Simulation summary

r2SCAN run on Ga-Zn-O in the amorphous phase (Ga:Zn at. ratio 1:5), Zn atom (bonded to 4 O; 3.94 Å from the defect) at an O vacancy (charge 0; the missing O was bonded to 1 Ga and 3 Zn; nearest metals Zn at 1.4 Å, Zn at 1.8 Å, Zn at 1.9 Å, Ga at 3.0 Å and Zn at 3.4 Å) (remark: such values missed their lab check; a learned potential made the glass; includes a lasting rearrangement of the glass) finished: QCC C_Q for Zn-67 = 18.5 MHz, asymmetry parameter η of the electric field gradient tensor = 0.75
LAK on r²SCAN geometries run on In-Zn-O in the amorphous phase (In:Zn at. ratio 2:1), Zn atom (bonded to 4 O; to 5 O without the defect; 2.36 Å from the defect) at an O vacancy holding one H (charge +1; as H on metal; the missing O was bonded to 3 In and 1 Zn; nearest metals In at 2.1 Å, Zn at 2.4 Å, In at 2.6 Å, In at 2.7 Å and In at 3.0 Å) (remark: such values missed their lab check; a learned potential made the glass; includes a lasting rearrangement of the glass) finished: QCC C_Q for Zn-67 = 31.7 MHz
LAK on r²SCAN geometries run on In-Zn-O in the amorphous phase (In:Zn at. ratio 1:5), Zn atom (bonded to 3 O; to 4 O without the defect; 3.05 Å from the defect) at interstitial H (charge -1; as a hydroxyl; nearest metals Zn at 2.4 Å, Zn at 2.4 Å, Zn at 2.4 Å, Zn at 2.6 Å and Zn at 2.7 Å) (remark: such values missed their lab check; a learned potential made the glass; metals trap two of the electrons, and in HSE06 such forms are almost never as stable as charge +1; includes a lasting rearrangement of the glass) finished: QCC C_Q for Zn-67 = -17.7 MHz
HSE06 on r²SCAN geometries run on Ga-Zn-O in the amorphous phase (Ga:Zn at. ratio 1:1), Zn atom (bonded to 3 O; to 4 O without the defect; 1.82 Å from the defect) at an O vacancy (charge 0; the missing O was bonded to 4 Zn; nearest metals Zn at 1.8 Å, Zn at 1.8 Å, Zn at 1.9 Å, Zn at 3.0 Å and Ga at 3.3 Å) (remark: such values missed their lab check; a learned potential made the glass) finished: QCC C_Q for Zn-67 = 23.5 MHz
r2SCAN run on amorphous In-Zn oxide (In:Zn = 1:3), Zn atom (bonded to 4 O; 3.89 Å from the defect) at an O vacancy (charge 0; the missing O was bonded to 3 In and 1 Zn; nearest metals In at 1.8 Å, In at 2.0 Å, Zn at 2.5 Å, In at 2.7 Å and In at 3.5 Å) (remark: such values missed their lab check; a learned potential made the glass; it may ionize in a larger cell) finished: QCC C_Q for Zn-67 = 26.8 MHz, asymmetry parameter η of the electric field gradient tensor = 0.37
LAK on r²SCAN geometries run on Ga-Zn-O in the amorphous phase (Ga:Zn at. ratio 1:2), Zn atom (bonded to 4 O at 1.92 to 2.01 Å), melt-quench model no. 7, without defects (remark: such values missed their lab check; a learned potential made the glass; the sign means little, as η is near 1) finished: QCC C_Q for Zn-67 = 15.2 MHz
r2SCAN run on amorphous In-Ga-Zn oxide (In:Ga:Zn = 1:3:6), Zn atom (bonded to 4 O; 3.26 Å from the defect) at interstitial H (charge -1; as H on metal; nearest metals Zn at 1.7 Å, Ga at 1.9 Å, Zn at 2.1 Å, Ga at 2.4 Å and Zn at 2.9 Å) (remark: such values missed their lab check; a learned potential made the glass; usually not the lowest form at this charge; the sign means little, as η is near 1) finished: QCC C_Q for Zn-67 = 7.2 MHz, asymmetry parameter η of the electric field gradient tensor = 0.91
LAK on r²SCAN geometries run on In-Zn-O in the amorphous phase (In:Zn at. ratio 1:2), Zn atom (bonded to 4 O; 3.68 Å from the defect) at an O vacancy (charge +2; the missing O was bonded to 2 In and 2 Zn; nearest metals Zn at 1.9 Å, In at 1.9 Å, Zn at 2.0 Å, In at 2.5 Å and Zn at 3.0 Å) (remark: such values missed their lab check; a learned potential made the glass) finished: QCC C_Q for Zn-67 = -12.3 MHz
LAK on r²SCAN geometries run on amorphous 2:1:3 indium-gallium-zinc oxide, Zn atom (neighbours O at 2.01, 2.01 and 2.08 Å; H at 1.73 Å; nearest metal Zn at 3.05 Å; 1.73 Å from the defect) at an O vacancy holding one H (charge +1; as H on metal; the missing O was bonded to 2 In and 2 Zn; nearest metals Zn at 2.0 Å, In at 2.3 Å, In at 2.3 Å, Zn at 3.0 Å and Zn at 3.1 Å) (remark: such values missed their lab check; a learned potential made the glass) finished: QCC C_Q for Zn-67 = 16.2 MHz, asymmetry parameter η of the electric field gradient tensor = 0.84
HSE06 on r²SCAN geometries run on amorphous 3:2:1 indium-gallium-zinc oxide, Zn atom (bonded to 5 O; 3.68 Å from the defect) at an O vacancy (charge +2; the missing O was bonded to 2 In, 1 Ga and 1 Zn; nearest metals In at 2.4 Å, In at 2.5 Å, Ga at 2.6 Å, Zn at 2.9 Å and Zn at 3.0 Å) (remark: such values missed their lab check; a learned potential made the glass) finished: QCC C_Q for Zn-67 = 8.3 MHz
HSE06 on r²SCAN geometries run on Ga-Zn-O in the amorphous phase (Ga:Zn at. ratio 2:1), Zn atom (bonded to 5 O; to 6 O without the defect; 3.86 Å from the defect) at an O vacancy (charge +2; the missing O was bonded to 2 Ga and 2 Zn; nearest metals Ga at 2.1 Å, Ga at 2.3 Å, Zn at 2.4 Å, Zn at 2.7 Å and Ga at 3.6 Å) (remark: such values missed their lab check; a learned potential made the glass) finished: QCC C_Q for Zn-67 = 20.9 MHz
LAK on r²SCAN geometries run on In-Zn-O in the amorphous phase (In:Zn at. ratio 1:1), Zn atom (bonded to 5 O at 1.90 to 2.43 Å), melt-quench model no. 5, without defects (remark: such values missed their lab check; a learned potential made the glass) finished: QCC C_Q for Zn-67 = 23.1 MHz